Simulation summary

Q: What does r2SCAN give for MgMnB4 in P6/mmm?
A: The bare plasma frequency ω_pl is 3.77 eV, the Fermi velocity v_F (rms) is 4.19 ×10⁵ m/s, the ρ·λ is 17.5 ×10⁻¹⁶ Ω m², the minimum plasma frequency is 1.53 eV, the largest intraband plasma frequency is 4.49 eV and the resistivity scaling figure of merit ρλ for the best axis is 12.6 ×10⁻¹⁶ Ω m².

Task: estimate the r2SCAN result for AuSr4N in I41/a.
Answer: bare plasma frequency ω_pl 1.58 eV, Fermi velocity v_F (rms) 2.89 ×10⁵ m/s, ρ·λ 62.0 ×10⁻¹⁶ Ω m², minimum plasma frequency 1.22 eV, largest intraband plasma frequency 1.73 eV and resistivity scaling figure of merit ρλ for the best axis 52.9 ×10⁻¹⁶ Ω m²